DFT results

monoclinic BaPdSeS (P2_1/m) / ωB97X (remark: doubtful: it includes the strain energy of another functional's geometry) / ΔE_mix vs. Cmcm BaPdS2 and Cmcm BaPdSe2: 4.936 meV atom⁻¹
rhombohedral Cu2SnCl6 (copper tin chloride) (R-3) / vdW-DF-cx (remark: without LO-TO splitting) / top zone-centre optical mode: 280 cm^-1
LaRhPdSbAs, thin film exposing the (100) face, ~9 Å thick, indexed on the ordered crystal's axes / DFT-PBEsol / calculated band gap: 0.00 eV
orthorhombic ZrCoGe (zirconium cobalt germanide) (Pnma), (010)-oriented surface, 9.7 Å thick / optPBE-vdW / N(E) within ~0.2 eV of EF: 0.869 states/eV per atom
tetragonal intermetallic CoCu8 (I4/mmm), (100)-oriented surface, 11.3 Å thick / PET-OMat-S (machine-learned potential) / surface formation energy: 1.72 J m-2
cubic intermetallic RuZn6 (Fm-3m) / DFT-r2SCAN / unit-cell parameter a: 7.469 angstrom / crystallographic density Dx: 7.864 g/cm³ / mean NN distance: 2.641 angstrom / average distance from Zn to its 10 nearest neighbors: 2.641 angstrom
rhombohedral intermetallic Pd4Ag (R-3m) / PET-OMat-S (machine-learned potential) / atomic volume: 15.7 Å^3/atom
tetragonal Sc4SiSe3 (I4/mmm), (100)-oriented surface, 8.1 Å thick / SevenNet-0 (machine-learned potential) / surface formation energy: 0.57 J m-2
Ba2IrO4 (I4/mmm), Al substituting for Ir, 1 in 5 / DFT-r2SCAN / N(E) within ~0.4 eV of EF: 0.426 states/eV per atom
Ba2Ag2S2Se (C2/m) / DFT-PBEsol (remark: without LO-TO splitting) / top zone-centre optical mode: 249 cm^-1
tetragonal intermetallic Pd2CuAl4 (P4/mmm), In replacing Al (In_Al), substitution level 1/16 / DFT-r2SCAN / N(E) within ~0.4 eV of EF: 0.288 states/eV per atom
RbCdInI5Br (P1) / DFT-PBEsol / static k value: 8.5